Computed values

Crystal & Symmetry & System & Method & Theoretical smallest direct gap [eV] \\
\hline
Pb$_3$SnS$_4$ & R$\bar{3}$m, #166 & (10$\bar{1}$0) surface plane, 4.8 Å film & r2SCAN meta-GGA & 0.930 \\